Simulation summary

formula & symmetry & system & method & remark & result \\
\hline
ZrRu₃C & Pm-3m, No. 221 & substitutional yttrium impurity at the zirconium site (Y(Zr)), 1/8 substitution & GGA-PBEsol & - & density of states within about 0.4 eV of the Fermi level 0.345 states/eV per atom \\
TiNb₂Si₂ & P4/mbm, No. 127 & (101) slab, 9.2-Å-thick slab & GGA-PBEsol & - & work function 3.89 eV \\
Fe6Co5Pt & P-3m1 & - & r²SCAN & - & lattice constant a 4.073 Å; lattice constant c 9.980 Å \\
ScAl2Si & I-4m2 & (100) surface, 3.9 Å film & HISS & - & computed band gap 0.00 eV \\
YScPd2Ga2 & P-3m1 & (11-20) surface, 4.4 Å film & r²SCAN & - & density of states within about 0.2 eV of the Fermi level 0.636 states/eV per atom \\
In₂AsBi & I-42d, No. 122 & (110) slab, 4.6-Å-thick slab & PBEsol+D3 & doubtful: it includes the strain energy of another functional's geometry & surface energy 0.48 J/m2 \\
TiNbV₄ & F-43m, No. 216 & - & BEEF-vdW & - & density of states within about 0.4 eV of the Fermi level 1.668 states/eV per atom \\
Pd₅SnSe & P4/mmm, No. 123 & substitutional germanium impurity at the tin site (Ge(Sn)), 1/4 substitution & BEEF-vdW & doubtful: it includes the strain energy of another functional's geometry & substitution energy 0.76 eV \\
RhPtGe & F-43m, No. 216 & substitutional cobalt impurity at the rhodium site (Co(Rh)), 1/8 substitution & r²SCAN+rVV10 & - & substitution energy 1.22 eV \\
WMo₂ReSe₈ & Pm, No. 6 & two-dimensional structure, 1 layer thick & rev-vdW-DF2 & doubtful: it includes the strain energy of another functional's geometry & formation energy -0.37 eV/atom \\
Ta₁₃Mo₃ & Amm2, No. 38 & - & GGA-PBEsol & - & density of states within about 0.4 eV of the Fermi level 1.113 states/eV per atom \\
Na3Ca2BiO6 & Fddd & (001) surface, 5.0 Å film & HSE & - & electron affinity 1.83 eV \\
Ga₄Al₂P₃As₃ & Pm, No. 6 & - & GW (G₀W₀@r²SCAN) & - & computed widest gap near the Fermi level 1.855 eV; computed gap between filled and empty levels 1.855 eV \\
ScCoCuSn & F-43m, No. 216 & substitutional gold impurity at the copper site (Au(Cu)), 1/8 substitution & LDA & - & density of states within about 0.4 eV of the Fermi level 0.722 states/eV per atom \\
CaCdPH & P6₃mc, No. 186 & (11-20) slab, 4.2-Å-thick slab & r²SCAN & - & ionization energy 4.87 eV \\
Mg₂Rh₃Si & Cmmm, No. 65 & (010) slab, 6.3-Å-thick slab & r²SCAN & - & density of states within about 0.2 eV of the Fermi level 0.401 states/eV per atom \\